MoO(C₆H₆)* → Mo(C₆H₆)* + O* on Mo(110) with 10.7 × 10¹⁴ O atoms/cm² present beforehand, supercell area of 1.12 nm²
functional: optB88-vdW//rev-vdW-DF2
remark: the same calculation in rev-vdW-DF2 missed its lab check on clean surfaces' barriers; the layer has a lower arrangement that the search missed; the barrier may be far too high, as the path may not begin at the reactant's lowest pose; the layer rearranges into a higher form than its reference, and a lower one may exist; only an estimate, as no saddle converged; it binds differently on the clean surface
transition-state energy relative to that on the clean surface, both referenced to the gas phase: 1.75 eV

the reaction Ru(CO)* → Ru* + CO* on Ru(0001) precovered with 9.8 CO per nm², 1.02 nm² cell
functional: r2SCAN+rVV10//rev-vdW-DF2
remark: the same calculation in rev-vdW-DF2 missed its lab check on clean surfaces' barriers; only an estimate, as no saddle converged
transition-state energy relative to that on the clean surface, both referenced to the gas phase: 0.88 eV

dissociation of adsorbed C₂H₂ into 2 adsorbed CH on Rh(111) with 3.0 preadsorbed CHC per nm², supercell area of 1.01 nm²
functional: optB88-vdW//rev-vdW-DF2
remark: the same calculation in rev-vdW-DF2 missed its lab check on clean surfaces' barriers; the clean surface's value is doubtful
transition-state energy relative to that on the clean surface, both referenced to the gas phase: 0.37 eV

the reaction Ni(tmeda)Cl2* → Ni(CH3N(CH2)CH2CH2N(CH3)CH3)Cl2* + H* on Ni/Si-terminated NiSi(111) precovered with 2.6 Si per nm², 1.54 nm² cell, tmeda: tetramethylethylenediamine
functional: RPBE//rev-vdW-DF2
remark: may be bound too weakly, as this method favours another spin; it binds differently on the clean surface
transition-state energy relative to that on the clean surface, both referenced to the gas phase: 0.29 eV

NH₃* → NH₂* + H* on EtCp-precovered Ir(111) (1.2 EtCp/nm²), supercell area of 1.61 nm²
functional: optB88-vdW//rev-vdW-DF2
remark: the same calculation in rev-vdW-DF2 missed its lab check on clean surfaces' barriers; the clean surface's cell may differ in width
transition-state energy relative to that on the clean surface, both referenced to the gas phase: 0.14 eV

the reaction H2* → 2 H* on Si-terminated tetragonal MoSi2(112) precovered with 9.7 H per nm², 1.24 nm² cell
functional: RPBE//rev-vdW-DF2
remark: the barrier may be too high, as the path starts above the reactants' lowest state; the surface itself rearranges; the layer rearranges into a higher form than its reference, and a lower one may exist; DFT didn't follow the whole path; it binds differently on the clean surface
transition-state energy relative to that on the clean surface, both referenced to the gas phase: 0.78 eV

Al(C₂H₅)₃* → Al(C₂H₅)₂* + C₂H₅* on C₂H₅-precovered, Al-terminated θ-CuAl₂(001) (4.1 C₂H₅/nm²), supercell area of 1.46 nm²
functional: rev-vdW-DF2
remark: this method missed its lab check on clean surfaces' barriers; the layer rearranges into a higher form than its reference, and a lower one may exist; getting through the layer probably has a higher barrier; it binds differently on the clean surface
transition-state energy relative to that on the clean surface, both referenced to the gas phase: 0.64 eV